{"formula": "I4/mmm SrO2(001) on Fm-3m BaS(100)", "xc": "r²SCAN+rVV10", "work of separation [J/m²]": 0.452, "shortest distance across [Å]": 2.71, "interface dipole [eV]": 0.0165}
{"formula": "silicon diselenide (010) (Ibam) covered by YPt2(100) (Fd-3m)", "xc": "r²SCAN+rVV10", "remark": "this method failed a lab check: work of separation", "work of separation [J/m²]": 1.22}
{"formula": "tantalum(110)/baddeleyite-type hafnium oxide (−111) interface", "xc": "r²SCAN+rVV10 with HSE06 band edges", "electron barrier [eV]": 1.75}
{"formula": "gallium nitride (10-10) (P63mc) covered by titanium disilicide (010) (Cmcm)", "xc": "r²SCAN+rVV10", "remark": "this method failed a lab check: work of separation", "work of separation [J/m²]": 2.30}
{"formula": "lithium fluoride (100) (Fm-3m)/RbLaSe2(10-11) (R-3m) junction", "xc": "r²SCAN+rVV10 with HSE06 band edges", "valence offset (film less substrate) [eV]": -4.13, "conduction offset (film less substrate) [eV]": 4.85}
{"formula": "P63/mmc Ti(0001) on P-4m2 InGaSb2(100) [zincblende (110)]", "xc": "r²SCAN+rVV10", "shortest distance across [Å]": 2.60, "interface dipole [eV]": 0.281}
{"formula": "P63mc AlN(10-10) on Pna21 CdP2(100), fit 2", "xc": "r²SCAN+rVV10 with HSE06 band edges", "valence offset (film less substrate) [eV]": -2.04, "conduction offset (film less substrate) [eV]": 1.48}
{"formula": "lead chlorofluoride (001) (P4/nmm)/barium titanate (100) (Amm2) junction", "xc": "r²SCAN+rVV10 with HSE06 band edges", "valence offset (film less substrate) [eV]": -1.23, "conduction offset (film less substrate) [eV]": -0.462}
{"formula": "lead titanate (100) (P4mm) covered by barium titanate (100) (P4mm)", "xc": "r²SCAN+rVV10", "work of separation [J/m²]": 2.63, "shortest distance across [Å]": 1.99, "interface dipole [eV]": -3.20}
{"formula": "tungsten(110) (Im-3m) on top of hafnium oxide (100) (P42/nmc), coincidence cell 2", "xc": "r²SCAN+rVV10 with HSE06 band edges", "remark": "this method failed a lab check: a barrier's change between two metals on one substrate", "electron barrier [eV]": 2.08, "hole barrier [eV]": 4.23}
{"formula": "sodium bromide (100) (Fm-3m) covered by rhodium silicide (100) (P213)", "xc": "r²SCAN+rVV10", "remark": "this method failed a lab check: work of separation", "work of separation [J/m²]": 0.420}
{"formula": "LaRh(010) (Cmcm) covered by tantalum nitride (10-10) (P-6m2)", "xc": "r²SCAN+rVV10", "work of separation [J/m²]": 2.13, "shortest distance across [Å]": 2.07, "contact potential [eV]": 2.60}
{"formula": "palladium disulfide/MoTeS van der Waals heterostructure", "xc": "r²SCAN+rVV10", "binding energy [meV/Å²]": 16.9, "spacing [Å]": 3.19, "interface dipole [eV]": -0.114}
{"formula": "cesium fluoride (110) (Fm-3m) covered by alumina(0001) (R-3c)", "xc": "r²SCAN+rVV10", "work of separation [J/m²]": 1.49, "shortest distance across [Å]": 1.73, "interface dipole [eV]": 2.17}
{"formula": "HgGa2O4", "sg": "Fd-3m", "xc": "HSE06 with spin-orbit coupling where it matters, over all directions", "mean electron mass [m_e]": 0.22}
{"formula": "Pnma CaZrO3(100) on I-42m Cu2WS4(001)", "xc": "r²SCAN+rVV10", "work of separation [J/m²]": 0.348, "shortest distance across [Å]": 2.88, "interface dipole [eV]": 0.158}
{"formula": "CuNbO3(110) (C2/m) covered by silver iodide (110) (F-43m), coincidence cell 2", "xc": "r²SCAN+rVV10", "work of separation [J/m²]": 0.372, "shortest distance across [Å]": 2.23, "interface dipole [eV]": -0.345}
{"formula": "antimony/gallium phosphide (001)", "xc": "r²SCAN with HSE06 band edges", "remark": "this method failed a lab check: a barrier's change between two contacts on one III–V crystal; this method failed a lab check: a barrier's change between two nitrides or other such compounds on Si or Ge", "electron barrier [eV]": 1.35, "hole barrier [eV]": 0.887}
{"formula": "lead titanate (110) (Pm-3m) covered by copper aluminum diselenide (110) (I-42d)", "xc": "r²SCAN+rVV10", "shortest distance across [Å]": 1.75, "interface dipole [eV]": 1.43}
{"formula": "strontium molybdate (001) (I41/a) covered by platinum(110) (Fm-3m), coincidence cell 2", "xc": "r²SCAN+rVV10", "shortest distance across [Å]": 2.08, "interface dipole [eV]": 1.13}
{"formula": "R-3m YOF(0001) on Cmcm La3TaO7(110)", "xc": "r²SCAN+rVV10", "work of separation [J/m²]": 1.01, "shortest distance across [Å]": 2.21, "interface dipole [eV]": 1.50}
{"formula": "Fm-3m KCl(100) on F-43m BeS(100)", "xc": "r²SCAN+rVV10", "work of separation [J/m²]": 0.537, "shortest distance across [Å]": 2.01, "interface dipole [eV]": -0.553}
{"formula": "zinc sulfide (110) (F-43m) covered by rhodium silicide (110) (P213)", "xc": "r²SCAN+rVV10", "shortest distance across [Å]": 2.11, "interface dipole [eV]": 0.249}
{"formula": "barium oxide (100) (Fm-3m)/cadmium telluride (110) (F-43m) junction", "xc": "r²SCAN+rVV10 with HSE06 band edges", "valence offset (film less substrate) [eV]": -0.657, "conduction offset (film less substrate) [eV]": 1.28}
{"formula": "bilayer WSe2", "xc": "r²SCAN+rVV10", "normal stiffness [GPa/nm]": 70.7, "shear stiffness [GPa/nm]": 24.4, "gap between the layers' outermost nuclei [Å]": 3.26}
{"formula": "Fm-3m Au(110) on Pnma CaSnO3(001)", "xc": "r²SCAN+rVV10", "shortest distance across [Å]": 2.13, "interface dipole [eV]": 0.174}
{"formula": "tetragonal Al1 Hf6 Ni1 Sb1", "sg": "I4cm", "xc": "DFT (r2SCAN)", "volume [Å³/atom]": 20.0}
{"formula": "indium(101) (I4/mmm) on top of zinc gallate (111) (Fd-3m)", "xc": "r²SCAN+rVV10 with HSE06 band edges", "remark": "this method failed a lab check: a barrier's change between two metals on one substrate", "electron barrier [eV]": 0.653, "hole barrier [eV]": 3.77}
{"formula": "tin dioxide (110) (P42/mnm)/AlInP2(100) (P-4m2) [zincblende (110)] junction, coincidence cell 3", "xc": "r²SCAN+rVV10 with HSE06 band edges", "valence offset (film less substrate) [eV]": -2.18, "conduction offset (film less substrate) [eV]": -1.51}
{"formula": "Fm-3m LiH(100) on P4/nmm CaHI(001)", "xc": "r²SCAN+rVV10", "work of separation [J/m²]": 0.196, "shortest distance across [Å]": 3.18, "interface dipole [eV]": -0.0400}
{"formula": "cesium oxide (0001) (R-3m)/carbon(111) (Fd-3m) junction, coincidence cell 4", "xc": "r²SCAN+rVV10 with HSE06 band edges", "valence offset (film less substrate) [eV]": 1.88, "conduction offset (film less substrate) [eV]": -1.16}
{"formula": "orthorhombic Mn1 O2 Zn1", "sg": "Pna21", "xc": "hybrid DFT (HSE06)", "computed least direct gap [eV]": 2.19}